[HSE06 on r²SCAN geometries] amorphous InGaZnO4 (cooled at 3 K/ps), Zn atom (bonded to 4 O; 2.82 Å from the defect) at an O vacancy (charge +2; the missing O was bonded to 2 Ga and 1 Zn; nearest metals Ga at 1.9 Å, Ga at 2.0 Å, Zn at 2.7 Å, Zn at 2.8 Å and Zn at 3.2 Å) (remark: such values missed their lab check; a learned potential made the glass): ⁶⁷Zn C_Q = 30.1 MHz